{"compound": "zinc blende AsGa", "space_group": "F-43m, cubic", "system": "Au at the Ga position, charge 0, spin 1, about C3v symmetry, nucleus: As with 3 Ga at 2.42 to 2.43 Å and 1 Au at 2.47 Å, 2.47 Å from the atom with the most spin", "method": "r2SCAN on HSE06 geometries", "remark": "the ground state is unsure; sensitive to the k-mesh; rough, as it's sensitive to the k-mesh", "⁷⁵As nuclear quadrupole coupling constant [MHz]": -51.6}